Relaxed structures from a DFT study of interstitial O at the perfect basal screw dislocation in GaN (P63mc)

They can include metastable forms and reference structures, such as a clean host or a free molecule. Learned potentials proposed many of the starting structures, and made any amorphous part.

The defect in the perfect supercell (Ga288N288O, charge +1, net moment 1 μB), relaxed in r2SCAN:
577
Lattice="16.5425 -15.5511 0 16.5425 15.5511 0 0 0 12.7345" pbc="T T T"
N 14.708 -11.012 0.001
N 20.234 -10.982 0
Ga 12.865 -10.37 0.001
Ga 18.384 -10.369 0.003
N 12.869 -8.42 0.001
N 18.382 -8.419 0.002
N 23.893 -8.416 0
Ga 9.194 -7.781 0
Ga 14.706 -7.778 0.002
Ga 20.219 -7.773 -0.001
N 9.194 -5.828 0.001
N 14.707 -5.828 0.002
N 20.217 -5.823 0
N 25.727 -5.829 -0.001
Ga 7.359 -5.191 0
Ga 12.87 -5.189 0.001
Ga 18.38 -5.184 0
Ga 23.89 -5.185 0
N 7.359 -3.237 0.001
N 12.87 -3.237 0.001
N 18.38 -3.233 0.001
N 23.886 -3.234 -0.001
Ga 3.688 -2.602 -0.001
Ga 9.2 -2.599 0
Ga 14.708 -2.596 0
Ga 20.216 -2.594 0
N 9.206 -0.646 0
N 14.71 -0.644 0.001
N 20.218 -0.641 0
Ga 12.874 -0.007 0
Ga 18.381 -0.003 0.001
Ga 23.884 -0.004 -0.001
N 12.87 1.947 0
N 23.893 1.949 0
N 29.405 1.946 0
N 18.382 1.95 0.001
Ga 9.202 2.587 0
Ga 14.708 2.584 0
Ga 20.219 2.588 0
Ga 25.728 2.588 0
N 9.193 4.539 0
N 14.705 4.539 0
N 20.22 4.542 0
N 25.735 4.54 0
Ga 7.359 5.184 -0.001
Ga 12.864 5.17 0
Ga 18.382 5.176 0
Ga 23.896 5.179 0
N 12.857 7.122 -0.001
N 18.382 7.134 0
N 23.898 7.133 0.001
Ga 9.189 7.77 0
Ga 20.225 7.761 0
N 20.228 9.718 0
N 15.627 -13.625 1.592
Ga 17.483 -12.997 1.592
N 11.949 -11.012 1.592
N 17.467 -11.037 1.592
Ga 15.631 -10.374 1.592
Ga 21.154 -10.346 1.592
N 10.112 -8.42 1.592
N 15.628 -8.424 1.592
N 21.141 -8.404 1.592
Ga 11.95 -7.78 1.592
Ga 17.463 -7.775 1.592
Ga 22.979 -7.771 1.592
N 6.436 -5.826 1.592
N 11.951 -5.829 1.592
N 17.462 -5.825 1.592
N 22.974 -5.822 1.592
Ga 10.114 -5.19 1.592
Ga 15.625 -5.186 1.592
Ga 21.135 -5.185 1.592
Ga 26.642 -5.193 1.592
N 4.599 -3.229 1.592
N 10.115 -3.237 1.592
N 15.625 -3.234 1.592
N 21.134 -3.233 1.592
N 26.636 -3.239 1.592
Ga 6.447 -2.597 1.592
Ga 11.954 -2.598 1.592
Ga 17.462 -2.594 1.592
Ga 22.97 -2.595 1.592
Ga 28.469 -2.607 1.592
N 6.457 -0.642 1.592
N 11.957 -0.645 1.592
N 17.464 -0.642 1.592
N 22.971 -0.642 1.592
N 28.466 -0.649 1.592
O 1.531 -0.234 1.592
Ga 4.635 0.009 1.592
Ga 10.123 -0.007 1.592
Ga 15.627 -0.005 1.592
Ga 21.134 -0.003 1.592
Ga 26.627 -0.006 1.592
Ga 31.885 0.025 1.592
N 10.114 1.946 1.592
N 15.626 1.949 1.592
N 26.648 1.947 1.592
N 4.604 1.96 1.592
N 21.137 1.951 1.592
Ga 6.454 2.594 1.592
Ga 11.953 2.583 1.592
Ga 17.463 2.587 1.592
Ga 22.974 2.588 1.592
Ga 28.482 2.589 1.592
N 6.44 4.544 1.592
N 11.947 4.535 1.592
N 17.463 4.542 1.592
N 22.978 4.541 1.592
Ga 10.111 5.177 1.592
Ga 15.624 5.173 1.592
Ga 21.141 5.176 1.592
Ga 26.651 5.18 1.592
N 10.105 7.129 1.592
N 15.619 7.131 1.592
N 21.142 7.13 1.592
Ga 11.942 7.761 1.592
Ga 17.459 7.76 1.592
Ga 22.98 7.769 1.592
N 11.938 9.715 1.592
N 17.451 9.729 1.592
Ga 15.568 10.282 1.592
Ga 21.144 10.36 1.592
N 15.527 12.217 1.592
Ga 17.392 12.664 1.593
N 16.963 14.544 1.594
N 18.419 -13.535 3.228
Ga 14.698 -12.955 3.193
N 14.708 -11.012 3.183
N 20.234 -10.982 3.185
Ga 12.865 -10.37 3.183
Ga 18.384 -10.369 3.182
N 12.869 -8.42 3.184
N 18.382 -8.419 3.182
N 23.893 -8.416 3.185
Ga 9.194 -7.781 3.184
Ga 14.706 -7.778 3.182
Ga 20.219 -7.773 3.185
N 9.194 -5.828 3.184
N 14.707 -5.828 3.183
N 20.217 -5.823 3.185
N 25.727 -5.829 3.185
Ga 7.359 -5.191 3.184
Ga 12.87 -5.189 3.184
Ga 18.38 -5.184 3.184
Ga 23.89 -5.185 3.185
N 7.359 -3.237 3.184
N 12.87 -3.237 3.184
N 18.38 -3.233 3.184
N 23.886 -3.234 3.185
N 29.378 -3.249 3.19
Ga 3.689 -2.602 3.185
Ga 9.2 -2.599 3.184
Ga 14.708 -2.596 3.184
Ga 20.216 -2.594 3.184
Ga 25.721 -2.598 3.186
N 31.163 -0.664 3.226
N 3.768 -0.641 3.223
N 9.206 -0.646 3.184
N 14.71 -0.644 3.184
N 20.218 -0.641 3.184
N 25.721 -0.644 3.187
Ga 7.377 -0.004 3.186
Ga 12.874 -0.007 3.184
Ga 18.381 -0.003 3.184
Ga 23.884 -0.004 3.185
Ga 29.336 -0.006 3.209
N 7.361 1.949 3.186
N 12.87 1.947 3.184
N 23.893 1.949 3.184
N 29.405 1.946 3.184
N 18.382 1.95 3.184
Ga 3.726 2.637 3.193
Ga 9.202 2.587 3.185
Ga 14.708 2.584 3.184
Ga 20.219 2.588 3.184
Ga 25.728 2.588 3.185
N 9.193 4.539 3.185
N 14.705 4.539 3.185
N 20.22 4.542 3.184
N 25.734 4.54 3.184
Ga 7.359 5.184 3.185
Ga 12.864 5.17 3.185
Ga 18.382 5.176 3.184
Ga 23.896 5.179 3.184
N 12.857 7.122 3.186
N 18.382 7.134 3.185
N 23.898 7.133 3.184
Ga 14.694 7.745 3.194
Ga 9.189 7.77 3.185
Ga 20.226 7.761 3.185
N 14.683 9.695 3.204
N 20.228 9.718 3.185
Ga 12.847 10.347 3.189
Ga 18.391 10.322 3.2
N 18.39 12.293 3.19
Ga 14.666 12.923 3.191
Ga 2.051 0.133 3.43
N 15.63 -13.6 4.774
Ga 17.455 -12.922 4.803
N 11.949 -11.011 4.776
N 17.461 -10.988 4.782
Ga 15.62 -10.36 4.778
Ga 21.148 -10.355 4.784
N 10.113 -8.42 4.776
N 15.623 -8.414 4.776
N 21.139 -8.409 4.779
Ga 11.95 -7.78 4.776
Ga 17.463 -7.776 4.775
Ga 22.978 -7.774 4.777
N 6.438 -5.827 4.777
N 11.951 -5.829 4.776
N 17.462 -5.826 4.775
N 22.973 -5.824 4.776
Ga 10.114 -5.191 4.776
Ga 15.625 -5.187 4.775
Ga 21.135 -5.184 4.776
Ga 26.641 -5.192 4.779
N 4.601 -3.236 4.777
N 10.115 -3.238 4.776
N 15.625 -3.235 4.775
N 21.134 -3.232 4.776
N 26.637 -3.239 4.78
Ga 6.448 -2.604 4.779
Ga 11.954 -2.598 4.776
Ga 17.462 -2.594 4.775
Ga 22.97 -2.594 4.777
Ga 28.469 -2.605 4.784
N 28.457 -0.651 4.797
N 0.928 -0.638 4.761
N 6.48 -0.65 4.789
N 11.957 -0.646 4.776
N 17.463 -0.642 4.775
N 22.971 -0.642 4.777
Ga 4.674 0.002 4.817
Ga 10.123 -0.007 4.777
Ga 15.627 -0.005 4.775
Ga 21.133 -0.003 4.776
Ga 26.625 -0.004 4.785
Ga 32.154 0.002 4.768
N 10.115 1.946 4.777
N 15.626 1.949 4.776
N 26.648 1.948 4.777
N 4.615 1.954 4.784
N 21.137 1.951 4.776
Ga 6.456 2.597 4.782
Ga 11.954 2.584 4.777
Ga 17.464 2.586 4.776
Ga 22.974 2.588 4.776
Ga 28.483 2.59 4.779
N 6.439 4.546 4.778
N 11.948 4.537 4.778
N 17.464 4.54 4.776
N 22.978 4.542 4.776
Ga 10.112 5.178 4.777
Ga 15.625 5.17 4.778
Ga 21.14 5.177 4.777
Ga 26.652 5.18 4.776
N 10.105 7.13 4.777
N 15.624 7.123 4.781
N 21.141 7.132 4.778
Ga 11.942 7.764 4.779
Ga 17.459 7.759 4.78
Ga 22.98 7.769 4.777
N 11.936 9.718 4.782
N 17.457 9.716 4.782
Ga 15.618 10.351 4.777
Ga 21.146 10.358 4.779
N 15.623 12.314 4.771
Ga 17.46 12.945 4.769
N 18.386 -13.602 6.371
Ga 14.7 -12.962 6.37
N 14.706 -11.012 6.368
N 20.221 -11.006 6.367
Ga 12.866 -10.371 6.369
Ga 18.386 -10.355 6.373
N 12.869 -8.42 6.368
N 18.382 -8.41 6.369
N 23.894 -8.417 6.369
Ga 9.194 -7.782 6.368
Ga 14.705 -7.776 6.369
Ga 20.22 -7.77 6.37
N 9.195 -5.829 6.368
N 14.707 -5.826 6.368
N 20.217 -5.821 6.368
N 25.727 -5.828 6.37
Ga 7.359 -5.193 6.369
Ga 12.87 -5.188 6.367
Ga 18.379 -5.184 6.367
Ga 23.889 -5.186 6.369
N 7.36 -3.239 6.37
N 12.871 -3.237 6.367
N 18.379 -3.233 6.367
N 23.887 -3.234 6.369
N 29.407 -3.238 6.367
Ga 3.682 -2.599 6.368
Ga 9.201 -2.6 6.369
Ga 14.708 -2.596 6.367
Ga 20.215 -2.593 6.367
Ga 25.722 -2.598 6.371
N 3.684 -0.64 6.369
N 9.212 -0.647 6.372
N 14.711 -0.644 6.367
N 20.216 -0.641 6.367
N 25.719 -0.645 6.375
N 31.251 -0.644 6.363
Ga 1.844 -0.002 6.395
Ga 7.385 -0.004 6.379
Ga 12.876 -0.007 6.367
Ga 18.38 -0.003 6.367
Ga 23.884 -0.003 6.371
Ga 29.402 -0.008 6.369
N 7.365 1.948 6.372
N 12.871 1.946 6.368
N 18.381 1.95 6.368
N 29.41 1.945 6.367
N 23.893 1.95 6.368
Ga 3.686 2.597 6.371
Ga 9.204 2.589 6.37
Ga 14.709 2.584 6.368
Ga 20.219 2.588 6.368
Ga 25.729 2.588 6.369
N 9.194 4.54 6.369
N 14.706 4.538 6.369
N 20.221 4.542 6.368
N 25.735 4.54 6.368
Ga 7.359 5.184 6.37
Ga 12.869 5.176 6.368
Ga 18.383 5.176 6.369
Ga 23.896 5.179 6.368
N 12.866 7.13 6.368
N 18.383 7.132 6.37
N 23.898 7.132 6.368
Ga 9.189 7.771 6.369
Ga 14.703 7.766 6.369
Ga 20.221 7.768 6.368
N 14.701 9.722 6.369
N 20.219 9.726 6.368
Ga 12.861 10.357 6.369
Ga 18.382 10.359 6.369
N 18.381 12.321 6.363
Ga 14.699 12.951 6.367
N 15.627 -13.603 7.959
Ga 17.462 -12.955 7.96
N 11.949 -11.013 7.96
N 17.464 -11.007 7.96
Ga 15.624 -10.367 7.96
Ga 21.143 -10.365 7.96
N 10.113 -8.42 7.96
N 15.625 -8.418 7.96
N 21.137 -8.415 7.96
Ga 11.95 -7.78 7.96
Ga 17.461 -7.771 7.96
Ga 22.975 -7.776 7.96
N 6.435 -5.828 7.96
N 11.952 -5.829 7.96
N 17.461 -5.822 7.96
N 22.971 -5.825 7.96
Ga 10.116 -5.191 7.96
Ga 15.624 -5.185 7.96
Ga 21.135 -5.182 7.96
Ga 26.647 -5.19 7.96
N 4.599 -3.234 7.96
N 10.117 -3.239 7.959
N 15.625 -3.234 7.959
N 21.132 -3.232 7.959
N 26.648 -3.236 7.96
Ga 6.442 -2.6 7.96
Ga 11.956 -2.599 7.959
Ga 17.462 -2.594 7.959
Ga 22.968 -2.594 7.959
Ga 28.484 -2.6 7.96
N 0.913 -0.65 7.96
N 6.445 -0.644 7.96
N 11.962 -0.647 7.959
N 17.464 -0.642 7.959
N 22.967 -0.642 7.959
N 28.489 -0.646 7.96
Ga 4.612 -0.002 7.96
Ga 10.132 -0.006 7.959
Ga 15.627 -0.006 7.959
Ga 21.131 -0.002 7.959
Ga 26.646 -0.006 7.96
Ga 32.157 -0.003 7.96
N 10.12 1.947 7.959
N 15.626 1.947 7.959
N 26.652 1.947 7.959
N 4.603 1.95 7.96
N 21.137 1.951 7.959
Ga 6.445 2.591 7.959
Ga 11.957 2.586 7.959
Ga 17.463 2.586 7.959
Ga 22.973 2.589 7.959
Ga 28.487 2.586 7.96
N 6.436 4.542 7.959
N 11.95 4.539 7.96
N 17.463 4.54 7.96
N 22.977 4.542 7.96
Ga 10.114 5.179 7.96
Ga 15.625 5.176 7.96
Ga 21.139 5.179 7.96
Ga 26.653 5.179 7.96
N 10.109 7.132 7.96
N 15.625 7.132 7.96
N 21.14 7.134 7.96
Ga 11.946 7.768 7.96
Ga 17.462 7.769 7.96
Ga 22.979 7.769 7.96
N 11.944 9.722 7.96
N 17.461 9.727 7.96
Ga 15.62 10.358 7.96
Ga 21.142 10.36 7.96
N 15.621 12.315 7.96
Ga 17.458 12.943 7.96
N 18.386 -13.602 9.548
Ga 14.7 -12.962 9.549
Ga 18.386 -10.355 9.546
N 18.382 -8.41 9.55
Ga 20.22 -7.77 9.549
N 25.726 -5.828 9.549
Ga 7.359 -5.193 9.55
Ga 23.889 -5.186 9.55
N 7.36 -3.239 9.549
N 23.887 -3.234 9.55
Ga 9.201 -2.6 9.55
Ga 25.722 -2.598 9.548
N 9.212 -0.647 9.547
N 25.719 -0.645 9.544
Ga 1.844 -0.002 9.524
Ga 7.385 -0.004 9.54
Ga 23.884 -0.003 9.548
Ga 29.402 -0.008 9.55
N 7.365 1.948 9.547
Ga 3.686 2.597 9.548
Ga 9.204 2.589 9.549
Ga 25.729 2.588 9.55
N 9.194 4.54 9.55
N 14.706 4.538 9.55
Ga 7.359 5.184 9.549
N 18.383 7.132 9.55
Ga 9.189 7.771 9.55
Ga 14.703 7.766 9.55
Ga 18.382 10.359 9.55
N 14.706 -11.012 9.551
N 20.221 -11.006 9.552
Ga 12.866 -10.371 9.55
N 12.869 -8.42 9.551
N 23.894 -8.417 9.55
Ga 9.194 -7.782 9.551
Ga 14.705 -7.776 9.55
N 9.195 -5.829 9.551
N 14.707 -5.826 9.551
N 20.217 -5.821 9.551
Ga 12.87 -5.188 9.552
Ga 18.379 -5.184 9.552
N 12.871 -3.237 9.552
N 18.379 -3.233 9.552
N 29.407 -3.238 9.552
Ga 3.682 -2.599 9.551
Ga 14.708 -2.596 9.552
Ga 20.215 -2.593 9.552
N 3.684 -0.64 9.55
N 14.711 -0.644 9.552
N 20.216 -0.641 9.552
N 31.251 -0.644 9.556
Ga 12.876 -0.007 9.552
Ga 18.38 -0.003 9.551
N 12.871 1.946 9.551
N 18.381 1.95 9.551
N 29.41 1.945 9.552
N 23.893 1.95 9.55
Ga 14.709 2.584 9.551
Ga 20.219 2.588 9.551
N 20.221 4.542 9.551
N 25.735 4.54 9.551
Ga 12.869 5.176 9.551
Ga 18.383 5.176 9.55
Ga 23.896 5.179 9.551
N 12.866 7.13 9.551
N 23.898 7.132 9.551
Ga 20.221 7.768 9.551
N 14.701 9.722 9.55
N 20.219 9.726 9.551
Ga 12.861 10.357 9.551
N 18.381 12.321 9.556
Ga 14.699 12.95 9.552
N 15.63 -13.6 11.145
Ga 17.455 -12.922 11.116
N 11.949 -11.011 11.143
N 17.461 -10.988 11.137
Ga 15.619 -10.36 11.141
Ga 21.148 -10.355 11.135
N 10.113 -8.42 11.143
N 15.623 -8.414 11.143
N 21.139 -8.409 11.14
Ga 11.95 -7.78 11.143
Ga 17.463 -7.776 11.144
Ga 22.978 -7.774 11.142
N 6.438 -5.827 11.143
N 11.951 -5.829 11.143
N 17.462 -5.826 11.144
N 22.973 -5.824 11.143
Ga 10.114 -5.191 11.143
Ga 15.625 -5.187 11.144
Ga 21.135 -5.184 11.143
Ga 26.641 -5.192 11.14
N 4.601 -3.236 11.142
N 10.115 -3.238 11.143
N 15.625 -3.235 11.144
N 21.134 -3.232 11.143
N 26.636 -3.239 11.139
Ga 6.448 -2.604 11.14
Ga 11.954 -2.598 11.143
Ga 17.462 -2.594 11.143
Ga 22.97 -2.594 11.142
Ga 28.469 -2.605 11.135
N 28.457 -0.651 11.122
N 6.48 -0.65 11.13
N 11.957 -0.646 11.143
N 17.463 -0.642 11.144
N 22.971 -0.642 11.141
Ga 4.674 0.002 11.102
Ga 10.123 -0.007 11.142
Ga 15.627 -0.005 11.144
Ga 21.133 -0.003 11.143
Ga 26.625 -0.004 11.133
N 10.115 1.946 11.142
N 15.626 1.949 11.143
N 26.648 1.948 11.142
N 4.615 1.954 11.135
N 21.137 1.951 11.143
Ga 6.456 2.597 11.137
Ga 11.954 2.584 11.142
Ga 17.464 2.586 11.143
Ga 22.974 2.588 11.143
Ga 28.483 2.59 11.14
N 6.439 4.546 11.141
N 11.948 4.537 11.141
N 17.464 4.54 11.143
N 22.978 4.542 11.143
Ga 10.112 5.178 11.142
Ga 15.625 5.17 11.141
Ga 21.14 5.177 11.142
Ga 26.652 5.18 11.143
N 10.105 7.13 11.142
N 15.624 7.123 11.138
N 21.141 7.132 11.141
Ga 11.942 7.764 11.14
Ga 17.459 7.759 11.139
Ga 22.98 7.769 11.143
N 11.936 9.718 11.137
N 17.457 9.716 11.137
Ga 15.618 10.351 11.142
Ga 21.146 10.358 11.14
N 15.623 12.315 11.149
N 0.927 -0.638 11.158
Ga 32.154 0.002 11.151
Ga 17.46 12.944 11.151
Ga 2.05 0.133 12.489
N 18.418 -13.535 12.69
Ga 14.698 -12.955 12.726
N 29.378 -3.249 12.729
Ga 25.721 -2.598 12.733
N 31.163 -0.664 12.693
N 3.768 -0.641 12.696
N 25.721 -0.644 12.732
Ga 7.377 -0.004 12.733
Ga 29.336 -0.006 12.71
N 7.361 1.949 12.733
Ga 3.726 2.637 12.726
Ga 14.694 7.745 12.725
N 14.683 9.695 12.716
Ga 12.846 10.347 12.73
Ga 18.391 10.322 12.719
N 18.39 12.293 12.73
Ga 14.666 12.923 12.728
